DFT results

## ordered In0.5Al0.5As0.5Sb0.5 [#25], ε_biax = +1.5% in the (100) plane, all other strains zero
PBE results
mean distance to the nearest neighbour: 2.643 Å
shortest distance from Sb to its first shell of neighbours: 2.712 Å
longest distance from Sb to its first shell of neighbours: 2.840 Å

## rock-salt HfN [#225], with the lattice vectors of ScN
PW91 results
bulk modulus: 291 GPa
expt.: unstrained HfN (Fm-3m): bulk modulus = 260 GPa

## Ge6Si5C [#156], -1.6% isotropic strain within the (11-20) plane
PBEsol results
lattice constant a: 3.766 Å
lattice constant c: 18.61 Å
density: 4.219 g/cm³
mean distance to the nearest neighbour: 2.270 Å
shortest distance from C to its first shell of neighbours: 1.997 Å
longest distance from C to its first shell of neighbours: 2.270 Å

## MnHgSe2 [#156]
r²SCAN results
largest spin moment on one atom: 4.415 μB